Calculated properties

BaSrF [P4/nmm], (001) surface
functional: r2SCAN meta-GGA
work function: 2.77 eV

W₃Nb₃Rb₂O₁₄F₄ [No. 25]
functional: a learned potential, on a structure that the potential relaxed and DFT didn't
volume by a learned potential, on a structure that it relaxed and DFT didn't: 14.47 Å³ per atom
formation energy by a learned potential, on a structure that it relaxed and DFT didn't: -2.618 eV per atom
energy above rivals by a learned potential, on a structure that it relaxed and DFT didn't: 51 meV per atom